Calculated properties

Bi₃Sc₅O₄S₈ (Imm2) / SevenNet-l3i5+D3(BJ) (machine-learned potential) / highest Gamma-point phonon wavenumber of the calculated cell 603.6 cm⁻¹
Ni₃CoTi₄ (Amm2) / EAM (force field) / highest Gamma-point phonon wavenumber of the calculated cell 328.1 cm⁻¹
AgNi₄Nb (F4̄3m) / DFT-LDA / highest Gamma-point phonon wavenumber of the calculated cell 421.2 cm⁻¹ / VRH Poisson's ratio 0.304 / longitudinal sound velocity vl (polycrystalline) 6.178 km/s / transverse sound velocity vt of the polycrystalline aggregate 3.277 km/s / Debye temperature (elastic) 477.4 K
CuPbSrO₃ (C2/c) / MACE-MPA-0 (machine-learned potential) / highest Gamma-point phonon wavenumber of the calculated cell 459.8 cm⁻¹